Simulation summary

- WNbLiO6 (100) (P-421m), outermost layer 3 O, subsurface LiNbW: DFT (r2SCAN) scalar surface stress ½ Tr f (positive if tensile) -0.6 N/m
- SiC, He migration by the interstitial mechanism, 3C, charge 0: DFT (r2SCAN) (remark: this method missed its lab check) barrier to long-range migration in 3D 1.57 eV
- aluminium selenide (Cc), Al-site Be, 4a (0.16, 0.4, 0.49): r2SCAN with HSE06 band edges (remark: further charges may be stable) number of unpaired electrons (q = 0) 1, number of unpaired electrons (q = -1) 0.00
- Sb2O3 (Pccn), Mg on Sb's site, in the growth that favours it most: r2SCAN with HSE06 band edges (remark: further charges may be stable) formation energy with the Fermi level at midgap 1.23 eV